Calculated properties

[r²SCAN] BaCaAl4O8 [#44]: mass-specific isochoric heat capacity at 298 K = 0.586 J/g·K
[r²SCAN+rVV10] Mg3Se2S [#9]: mass-specific isochoric heat capacity at 298 K = 0.514 J/g·K
[r²SCAN] hieratite (KSF): mass-specific isochoric heat capacity at 298 K = 0.807 J/g·K
[r²SCAN+U] BaMnF5 [#19]: mass-specific isochoric heat capacity at 298 K = 0.522 J/g·K
[r²SCAN+rVV10] AuF2 (gold(II) fluoride) [#71]: mass-specific isochoric heat capacity at 298 K = 0.285 J/g·K
[r²SCAN+rVV10] Cs2La2PaSe6 [#12]: mass-specific isochoric heat capacity at 298 K = 0.214 J/g·K
[r²SCAN+rVV10] KTlO [#12]: mass-specific isochoric heat capacity at 298 K = 0.268 J/g·K
[r²SCAN+rVV10] Tl2CdSnS4 [#121]: mass-specific isochoric heat capacity at 298 K = 0.245 J/g·K
[r²SCAN+rVV10] monoclinic caesium tin chloride: mass-specific isochoric heat capacity at 298 K = 0.337 J/g·K
[r²SCAN] SrCaZnP2 [Cmc21]: mass-specific isochoric heat capacity at 298 K = 0.454 J/g·K
[r²SCAN+U] Sr6YMn(BO3)6 [#2]: mass-specific isochoric heat capacity at 298 K = 0.531 J/g·K
[r²SCAN] Rb2USi4O12 [P-1]: mass-specific isochoric heat capacity at 298 K = 0.453 J/g·K
[r²SCAN] MgTeO4 [P21/c]: mass-specific isochoric heat capacity at 298 K = 0.494 J/g·K
[r²SCAN] Tb3CuSnS7 [P63]: mass-specific isochoric heat capacity at 298 K = 0.311 J/g·K
[r²SCAN+U] Y2MnSnO6 [R3]: mass-specific isochoric heat capacity at 298 K = 0.446 J/g·K
[r²SCAN] AgAlS2 (silver thioaluminate) [#166]: mass-specific isochoric heat capacity at 298 K = 0.441 J/g·K
[r²SCAN+rVV10] BiO(NO3) (bismuthyl nitrate) [#54]: mass-specific isochoric heat capacity at 298 K = 0.359 J/g·K
[r²SCAN+rVV10] Ba2Sr2Bi2O [#139]: mass-specific isochoric heat capacity at 298 K = 0.191 J/g·K
[r²SCAN] zinc blende beryllium polonide [#216]: mass-specific isochoric heat capacity at 298 K = 0.196 J/g·K
[r²SCAN+rVV10] TeOF2 [#4]: mass-specific isochoric heat capacity at 298 K = 0.448 J/g·K
[r²SCAN] Cs2U2O7 (caesium diuranate) [#12]: mass-specific isochoric heat capacity at 298 K = 0.268 J/g·K
[r²SCAN+rVV10] POF [#4]: mass-specific isochoric heat capacity at 298 K = 0.797 J/g·K
[r²SCAN+rVV10] Li2Pt(OH)6 (lithium hexahydroxyplatinate) [#147]: mass-specific isochoric heat capacity at 298 K = 0.657 J/g·K
[r²SCAN] Bi2SiO5 (bismuth metasilicate) [#36]: mass-specific isochoric heat capacity at 298 K = 0.286 J/g·K
[r²SCAN+U] Mg2NiO4 [#74]: mass-specific isochoric heat capacity at 298 K = 0.711 J/g·K
[r²SCAN+U+rVV10] Mn3In2Cl8 [C2/m]: mass-specific isochoric heat capacity at 298 K = 0.457 J/g·K
[r²SCAN] RbScO2 [#166]: mass-specific isochoric heat capacity at 298 K = 0.515 J/g·K
[r²SCAN+U] K2NiF6 (dipotassium hexafluoronickelate) [#225]: mass-specific isochoric heat capacity at 298 K = 0.740 J/g·K
[r²SCAN+rVV10] BaSrAuAs [#216]: mass-specific isochoric heat capacity at 298 K = 0.198 J/g·K
[r²SCAN+U] perovskite dysprosium cobaltate: mass-specific isochoric heat capacity at 298 K = 0.345 J/g·K
[r²SCAN] BiGa3(BO3)4 [#155]: mass-specific isochoric heat capacity at 298 K = 0.480 J/g·K
[r²SCAN] CsHS2O7 [#2]: mass-specific isochoric heat capacity at 298 K = 0.542 J/g·K